DFT results

When the (110) facet of RuCoZnGe (space group No. 216) (6.2-Å-thick slab) is calculated with PBEsol, the WF is 4.83 eV. When the (110) facet of zinc blende Si0.5Ge0.5 (space group No. 216) (3.9-Å-thick slab passivated with hydrogen) is calculated with HSE06@PBE, the ionization potential (IP) is 5.37 eV. When the (010) surface of Ge2STe (space group Cm) (13.9 Å film) is calculated with PBEsol (remark: doubtful: the k-points may have missed a band edge, or a crossing of bands), the ionization potential (IP) is 4.77 eV. When the (11-20) surface of Ga3AlPAs3 (space group R3m) (4.0 Å film) is calculated with PBEsol, the ionization potential (IP) is 5.42 eV.